Calculated properties

V3Mo3Si2 (R32), (10-11) surface by r2SCAN => specific surface energy 2.95 J m⁻²